Compound & System & Functional & Remark & Result \\
\hline
underdense amorphous InGaZnO₄ of density 4.75 g/cm³ & O atom (bonded to 2 In and 1 Ga; 2.55 Å from the defect) at an O vacancy (charge +2; the missing O was bonded to 2 In and 1 Ga; nearest metals In at 2.2 Å, Ga at 2.3 Å, Zn at 2.8 Å and In at 3.3 Å) & LAK on r2SCAN geometries & such values missed their lab check; a learned potential made the glass; includes a lasting rearrangement of the glass & C_Q(¹⁷O) 5.85 MHz \\
amorphous gallium-zinc oxide (5:1 Ga:Zn) & O atom (bonded to 3 Ga; 3.42 Å from the defect) at an O vacancy holding two H (charge +2; as one H on metal and a hydroxyl; the missing O was bonded to 2 Ga and 2 Zn; nearest metals Ga at 1.8 Å, Zn at 2.2 Å, Ga at 2.3 Å, Zn at 2.5 Å and Ga at 3.2 Å) & LAK on r2SCAN geometries & such values missed their lab check; a learned potential made the glass & C_Q(¹⁷O) 5.74 MHz \\
amorphous In-Ga oxide (In:Ga = 1:1) & O atom (bonded to 1 In and 2 Ga; 3.90 Å from the defect) at an O vacancy (charge 0; the missing O was bonded to 2 In and 1 Ga; nearest metals In at 1.8 Å, In at 2.3 Å, Ga at 3.0 Å, Ga at 3.1 Å and Ga at 3.3 Å) & r2SCAN & such values missed their lab check; a learned potential made the glass & C_Q(¹⁷O) -3.69 MHz; quadrupolar asymmetry parameter η_Q 0.69 \\
amorphous mixed oxide of indium, gallium and zinc in the atomic proportions 2:1:1 & O atom (bonded to 2 In and 1 Zn; to 3 In and 1 Zn without the defect; 2.07 Å from the defect) at interstitial H (charge -1; as a hydroxyl; nearest metals In at 2.4 Å, In at 2.6 Å, Zn at 2.6 Å, In at 2.6 Å and In at 3.3 Å) & LAK on r2SCAN geometries & such values missed their lab check; a learned potential made the glass; it may ionize in a larger cell; metals trap two of the electrons, and in HSE06 such forms are almost never as stable as charge +1 & C_Q(¹⁷O) 2.45 MHz \\
amorphous mixed oxide of indium, gallium and zinc in the atomic proportions 1:2:1 & O atom (bonded to 1 In, 1 Ga and 1 Zn; 3.87 Å from the defect) at an O vacancy holding one H (charge -1; as H on metal; the missing O was bonded to 3 Ga; nearest metals Ga at 1.4 Å, Zn at 2.0 Å, Ga at 2.3 Å, Zn at 3.0 Å and Ga at 3.2 Å) & LAK on r2SCAN geometries & such values missed their lab check; a learned potential made the glass; metals trap two of the electrons, and in HSE06 such forms are almost never as stable as charge +1 & C_Q(¹⁷O) 5.65 MHz \\
amorphous In-Ga-Zn oxide (In:Ga:Zn = 3:1:2) & O atom (bonded to 3 In and 1 Zn; 3.17 Å from the defect) at an O vacancy holding one H (charge -1; as H on metal; the missing O was bonded to 3 In; nearest metals In at 1.5 Å, In at 2.2 Å, Ga at 2.5 Å, In at 2.7 Å and In at 3.5 Å) & LAK on r2SCAN geometries & such values missed their lab check; a learned potential made the glass; it may ionize in a larger cell; metals trap two of the electrons, and in HSE06 such forms are almost never as stable as charge +1; includes a lasting rearrangement of the glass & C_Q(¹⁷O) -1.66 MHz \\
amorphous mixed oxide of indium, gallium and zinc in the atomic proportions 3:1:1 & O atom (bonded to 3 In and 1 Zn; 3.62 Å from the defect) at an O vacancy (charge 0; the missing O was bonded to 2 In and 2 Zn; nearest metals In at 1.8 Å, Zn at 2.0 Å, Zn at 2.1 Å, In at 2.4 Å and Zn at 3.2 Å) & HSE06 on r2SCAN geometries & such values missed their lab check; a learned potential made the glass & C_Q(¹⁷O) 1.91 MHz \\
amorphous indium-gallium oxide (3:1 In:Ga) & O atom (bonded to 2 In and 1 Ga; 3.67 Å from the defect) at interstitial H (charge +1; as a hydroxyl; nearest metals In at 2.5 Å, In at 2.7 Å, In at 2.7 Å, In at 2.9 Å and In at 3.0 Å) & LAK on r2SCAN geometries & such values missed their lab check; a learned potential made the glass; includes a lasting rearrangement of the glass & C_Q(¹⁷O) 5.22 MHz \\
amorphous mixed oxide of indium, gallium and zinc in the atomic proportions 1:3:2 & O atom (bonded to 2 Ga and 1 Zn; 3.84 Å from the defect) at an O vacancy holding two H (charge +2; as one H on metal and a hydroxyl; the missing O was bonded to 1 In, 1 Ga and 2 Zn; nearest metals Ga at 1.7 Å, Zn at 2.1 Å, Zn at 2.3 Å, In at 2.8 Å and Ga at 3.5 Å) & HSE06 on r2SCAN geometries & such values missed their lab check; a learned potential made the glass & C_Q(¹⁷O) 5.63 MHz \\
amorphous Ga-Zn oxide (Ga:Zn = 1:2) & O atom (bonded to 1 Ga and 3 Zn; 3.01 Å from the defect) at an O vacancy (charge 0; the missing O was bonded to 2 Ga and 1 Zn; nearest metals Ga at 1.6 Å, Ga at 1.6 Å, Zn at 2.9 Å, Zn at 3.4 Å and Zn at 3.4 Å) & LAK on r2SCAN geometries & such values missed their lab check; a learned potential made the glass; includes a lasting rearrangement of the glass; the sign means little, as η is near 1 & C_Q(¹⁷O) 1.34 MHz \\
amorphous indium-zinc oxide (1:1 In:Zn) & O atom (bonded to 2 In and 2 Zn; to 2 In and 3 Zn without the defect; 3.43 Å from the defect) at interstitial H (charge +1; as a hydroxyl; nearest metals Zn at 2.4 Å, Zn at 2.6 Å, In at 2.6 Å, In at 2.8 Å and In at 3.0 Å) & LAK on r2SCAN geometries & such values missed their lab check; a learned potential made the glass & C_Q(¹⁷O) -3.20 MHz \\
amorphous mixed oxide of indium, gallium and zinc in the atomic proportions 2:2:1 & O atom (bonded to 2 In and 1 Ga at 1.84 to 2.19 Å), defect-free, quenched sample 5 & r2SCAN with semicore states & such values missed their lab check; a learned potential made the glass & C_Q(¹⁷O) -3.32 MHz \\